* Mg2N6Nb3Zr (No. 12): r²SCAN mean Bader basin volume (Mg) 4.5 Å³, mean Bader basin volume (Zr) 10.7 Å³, mean Bader basin volume (Nb) 10.9 Å³, mean Bader basin volume (N) 12.7 Å³